Computed values

With r2SCAN+rVV10, we obtain for an F atom (in C5HF6O2; bonded to C; F-C 1.33 Å; one of 3 alike) of reacted hexafluoroacetylacetone (enol) (split into C5HF6O2 (on Hf) and H (on O)) on fluorinated (001) surface of monoclinic HfO2 with a bridging F coverage of 7.6 nm⁻² (areal coverage of 0.95 per square nanometer) (remark: one of several forms of this termination; the surface is metastable, as it has a lower form; other products may be lower) a z − z(top heavy atom of the adsorbate-free surface) of 3.1 Å.

Calculations on the reaction HF(g) → F(surface) + 1/2 H2(g) on initially unpassivated GaAs(110) with fluorine adsorbed to an areal density of 3.0 atoms/nm² (1.35 nm² supercell) with HSE06//r2SCAN+rVV10 (remark: r2SCAN+rVV10 missed its lab check on metals; a rebuilt layer, which a real surface needn't reach) yield an integral reaction energy at this coverage, averaged from zero coverage of -0.58 eV.

Calculations on an O atom (bonded to 3 Ga; 2.79 Å from the defect) (the lower in coupling of 2 such) at an O vacancy holding one H (charge +1; as H on metal; the missing O was bonded to 3 Ga; nearest metals Ga at 1.7 Å, Ga at 2.3 Å, Ga at 2.5 Å, Ga at 2.9 Å and Ga at 3.3 Å) in amorphous Ga-Zn oxide (Ga:Zn = 5:1) with HSE06 on r2SCAN geometries (remark: such values missed their lab check; a learned potential made the glass) yield an oxygen-17 quadrupolar coupling C_Q of 5.49 MHz.

Calculations on vacancy-mediated Ca diffusion in WC (tungsten carbide) (P-6m2, hexagonal) (substituting for W, as a complex with a vacant W site) with r2SCAN yield a calcium Bader net charge in the minimum-energy state of 1.27 e, a m_Ca, lowest-energy state of 0.11 μ_B, a defect relaxation volume in the ground state of 5.4 Å^3, a shortest Ca-C distance in the lowest-energy state of 2.30 Å and a shortest Ca-W distance in the lowest-energy state of 2.98 Å.

Calculations on antipolar Pbca-HfO2 with 12.5% of the host cations replaced by cerium (ε_xx = ε_yy = 0% referred to the polar phase's (001) plane, this phase's own lowest-energy orientation, one SQS realization, Hf28Ce4O64) with HSE06 on r2SCAN+rVV10 geometries (remark: not checked against measurements) yield a calculated band-gap energy (counting any defect levels) of 4.0 eV.

Calculations on rearranged OH-terminated amorphous Al2O3 after adsorption of 1.8 HF/nm² (1.11 nm² supercell) with r2SCAN+rVV10 (remark: a rebuilt layer, which a real surface needn't reach; one patch of a glass that a learned potential made) yield an avg. Bader partial charge prior to modification, surface Al binding 1 added F of 2.58 e, a mean net atomic charge (Bader) after modification, surface Al with 1 added F neighbors of 2.60 e, an average initial length of the Al–O back bonds left unbroken by the modification, for surface Al atoms that bond to 1 added F of 1.855 Å and a mean Al–O back-bond length after modification, intact back bonds of surface Al bonded to 1 added F of 1.855 Å.

Calculations on Al(CH3CH(CH2)CH3)2Cp on the Al-terminated NiAl(100) surface with r2SCAN+rVV10//rev-vdW-DF2 (remark: the same calculation in rev-vdW-DF2 missed its lab check; a bond is so stretched that an adsorbate may be little more than its pieces; an adsorbate's ring lies on the surface, and has nearly left its metal) yield a formation energy relative to gas-phase Al(CH3CH(CH2)CH3)2Cp of -3.04 eV and a ΔE_f (vs. Al(s), CH4(g), H2(g)) of 9.23 eV.

Calculations on a surface Ge atom (bonded to 3 Ge, and to Cl of the adsorbate; 0.4 Å below the adsorbate-free surface's top heavy atom) beside reacted GeCl4 (split into Cl2Ge (on Ge) and 2 × Cl (on Ge)) on pristine p(2×2)-reconstructed Ge(100) with buckled dimers (areal coverage of 0.78 per square nanometer) with PBEsol ΔSCF on r2SCAN+rVV10 geometries (remark: its lab check passed, but had no case like this; a 3p hole stands in for the 3d one; other products may be lower) yield a BE(Ge 3d5/2) relative to E_vac of the surface prior to adsorption (single-line experimental calibration) of 34.03 eV and a Ge 3d5/2 relative binding energy (substrate line set to zero) of 0.21 eV.

With r2SCAN, we obtain for a Ga atom (neighbours O at 1.89, 1.89, 1.91 and 1.99 Å; H at 1.86 Å; nearest metal In at 3.10 Å; 1.86 Å from the defect) at an O vacancy holding two H (charge +2; as one H on metal and a hydroxyl; the missing O was bonded to 3 In and 1 Ga; nearest metals Ga at 2.0 Å, In at 2.1 Å, In at 2.2 Å, In at 2.4 Å and In at 3.6 Å) in non-crystalline In-Ga oxide of metal composition In:Ga = 3:1 (remark: such values missed their lab check; a learned potential made the glass) a quadrupole interaction constant C_Q of the ⁷¹Ga nucleus of 18.6 MHz and a quadrupolar asymmetry parameter η_Q of 0.41.

Calculations on the La2O3 (0001) facet (hexagonal phase, hydroxylated with OH, rearranged) after an areal HF uptake of 6.7 nm⁻² (1.20 nm² supercell) with HSE06//r2SCAN+rVV10 (remark: a rebuilt layer, which a real surface needn't reach) yield an E_vac(modified) − E_vac(unmodified), each relative to the potential deep in the slab of 1.34 eV.

Calculations on MoOF4 adsorbed on Mo(110) precovered with 10.7 NH per nm² (1.12 nm² cell) with RPBE//rev-vdW-DF2 (remark: the same calculation in rev-vdW-DF2 missed its lab check on clean surfaces; it may split as it lands) yield an adsorption energy relative to that on the clean surface (positive = destabilized) of 1.30 eV.

With RPBE//rev-vdW-DF2, we obtain for cyclo[CH(SiI2)CHCHCHCH]* → Cp(ads) + SiI2* on the Co/Si-terminated (110) surface of CoSi2 (remark: further bonds break past the saddle) a forward barrier E_a,fwd, referenced to the adsorbed reactant of 0.69 eV.

With optB86b-vdW on r2SCAN geometries, we obtain for vacancy-mediated Cu diffusion in Al3Ru2 (I4/mmm, tetragonal) (substituting for Ru, as a complex with a vacant Ru site) (remark: not checked against measurements; an upper bound; activation energies built on it missed their lab check) a barrier to migration parallel to the (001) plane of 3.18 eV, an upper limit on the migration energy for diffusion in all three dimensions of 6.01 eV and a maximum saddle-point energy of the dopant-moving jumps, with the lowest dopant–vacancy pair as zero of 2.13 eV.

With r2SCAN ΔSCF on r2SCAN+rVV10 geometries, we obtain for an N atom (in a molecule with no bond to the surface; bonded to H, C and N; donating an H bond to O) of intact adsorbed 1,2,4-triazole on α-cristobalite SiO2(101) with 2.4 OSiMe3 and 2.4 OH per nm² (coverage 0.61 per nm²) (remark: not checked against measurements; one of several forms of this termination) a core-level N 1s binding-energy shift (relative to N bonded to H, C and N in gaseous triazole) of -1.39 eV, an initial-state part of the N 1s shift (relative to N bonded to H, C and N in gaseous triazole) of -0.28 eV and a final-state (screening) part of the N 1s shift (relative to N bonded to H, C and N in gaseous triazole) of -1.11 eV.

Calculations on the vacancy–H complex (V_{Ga}–H_{i}) in β-gallium oxide (4-fold O-coordinated Ga site, mean distance 1.84 Å, total magnetic moment 1 μB for q = -1 and 0 μB for q = -2, metastable configuration for q = -1) with DD-r2SCAN (remark: such values missed their lab check) yield a structural relaxation energy of the q = -1 state from the atomic positions of the q = -2 state of 1.35 eV, a Huang–Rhys factor S for relaxation in charge state -1 from the geometry of charge state -2 of 33, an accepting-mode phonon energy ħΩ for charge state -1, along the -1/-2 configuration coordinate of 36 meV, a structural relaxation energy of the q = -2 state from the atomic positions of the q = -1 state of 1.47 eV, a Huang–Rhys factor S for relaxation in charge state -2 from the geometry of charge state -1 of 33 and an accepting-mode phonon energy ħΩ for charge state -2, along the -1/-2 configuration coordinate of 40 meV.

With PBEsol on r2SCAN+rVV10 geometries, we obtain for a tetragonal P4mm PbZr0.5Ti0.5O3(001) slab between two Ir-terminated IrAl(001) contacts held at the same potential (17 cation planes thick, ending in PbO, ordered alloy, CsCl-type IrAl strained to fit the film, abrupt single-domain model) (remark: not checked against measurements; the electrode is strained by up to 5.7%) an electric field across the film thickness (negative when opposing the polarisation) of 0.1 MV/cm.